1. alpha-iron(II) sulfate: r2SCAN+U crystal density 3.61 g/cc; vs observed: density = 3.65 g/cm³ (α, CrVO4 type, powder, X-ray density)
2. monoclinic CaMgMnN2 (P21/m): DFT (r2SCAN) crystal density 3.81 g/cc, energy relative to the most stable decomposition products 45 meV per atom, cohesive energy (E_coh) 4.17 eV atom⁻¹
3. tetragonal ZrCuSiP (P4/nmm): DFT (PBE) crystal density 5.79 g/cc, energy relative to the most stable decomposition products -4 meV per atom, cohesive energy (E_coh) 5.18 eV atom⁻¹, electronic DOS g(E_F) 0.15 per eV per atom
4. orthorhombic ordered Zr0.5Ti0.5I2 (Pmn21): r2SCAN+rVV10 crystal density 5.68 g/cc, energy relative to the most stable decomposition products 25 meV per atom, cohesive energy (E_coh) 3.74 eV atom⁻¹
5. tetragonal MnNi2Pd (P4/mmm): DFT (r2SCAN) crystal density 9.28 g/cc, cohesive energy (E_coh) 4.37 eV atom⁻¹, electronic DOS g(E_F) 0.479 per eV per atom
6. mixed-valence perovskite CsAuCl3: r2SCAN+rVV10 crystal density 4.98 g/cc, cohesive energy (E_coh) 3.03 eV atom⁻¹
7. trigonal Zn2MnO3 (P31m): r2SCAN+U crystal density 5.25 g/cc, energy relative to the most stable decomposition products 10 meV per atom
8. Ni9O10 (C2/m): r2SCAN+U crystal density 6.39 g/cc